Simulation summary

At the transition-state theory on r2SCAN+rVV10 level, bis(cyclopentadienyl)dihydridomolybdenum adsorbed on a full inhibitor layer of (dimethylamino)trimethylsilane (bound by SiMe3(NMe2) + H* → SiC3H9* + C2H7N; 2.8 per nm²) on a-SiO2 (4.1 OH/nm²) (A = 1.45 nm² per cell) (remark: not checked against measurements; one patch of a glass that a learned potential made; the slab has a lower form; with estimated vibrations) shows a Arrhenius activation energy of molecular desorption (250 °C) of 0.48 eV, a log10 of the prefactor of molecular desorption in s⁻¹ (250 °C) of 17.0, a log10 of the rate constant of molecular desorption in s⁻¹ (150 °C) of 11.3 and a log10 of the rate constant of molecular desorption in s⁻¹ (250 °C) of 12.4.